Crystal; Space group; Theory; Remark; Formation energy [eV per atom]
CoAgInBi; No. 31; PET-OMat-S (machine-learned potential); -; 0.20
LiCo3C; Pm-3m; AM05; doubtful: it includes the strain energy of another functional's geometry; 0.08
SrGeF; No. 166; r²SCAN+D3(BJ); doubtful: it includes the strain energy of another functional's geometry; -2.39
Zn4TaNbO9; P3c1; TPSS; doubtful: it includes the strain energy of another functional's geometry; -2.04